First-principles data

Within r2SCAN and r2SCAN+rVV10, hexagonal AuLa3SiSe7 (space group P63) is found to have a highest polar longitudinal frequency of 445 cm-1. Within r2SCAN and r2SCAN+rVV10, tetragonal BiBa4PO (space group I4mm) is found to have a highest polar longitudinal frequency of 317 cm-1. trigonal Nb7LaO19 (space group P321) was studied in r2SCAN meta-GGA, where its highest polar longitudinal frequency equals 975 cm-1. monoclinic ScPO4·2H2O (space group P21/c) was studied in r2SCAN meta-GGA, where its highest polar longitudinal frequency equals 3568 cm-1. cubic Bi5Gd3O12 (space group I-43m) was studied in r2SCAN and HSE06, where its highest polar longitudinal frequency equals 647 cm-1. Within r2SCAN meta-GGA, monoclinic RuSbS (space group P21/c) is found to have a highest polar longitudinal frequency of 411 cm-1. Within r2SCAN+U and HSE06, cubic CsMnC3N3 (space group Fm-3m) is found to have a highest polar longitudinal frequency of 2111 cm-1. SrGeOSe2 (space group P212121) was studied in r2SCAN meta-GGA, where its highest polar longitudinal frequency equals 801 cm-1.